Simulation summary

| Formula | System | Theory | Remark | Voronoi spin population of the atom [electrons] |
|---|---|---|---|---|
| InP (indium phosphide) | In vacancy, charge -1, spin 1, about C2v symmetry, nucleus: P with 3 In at 2.56 Å, with the most spin, mean of 2 alike | DD-PBE0 on HSE06 geometries | a lower, rearranged state exists; the ground state is unsure | 0.677 |